Computed values

DFT-r2SCAN gives substitutional Al on the Sn site in cassiterite (SnO$_{2}$) (neutral charge state with 1 unpaired electron) (remark: sensitive to a small gap between the defect's levels) an on-site IFC of Al (softest axis) of 7.8 eV/Å², an on-site IFC of Al (intermediate axis) of 10.0 eV/Å² and an on-site force constant of Al along the stiffest direction of 14.6 eV/Å².